Calculated properties

Calculations on zirconium disulphide (ZrS2) (#227) with DFT-PBEsol yield a theoretical band gap of 0.28 eV. As measured, ZrS2 (phase not stated) has a band gap of 1.68 eV (single crystal, 298 K, indirect, E perpendicular to c, optical transmission).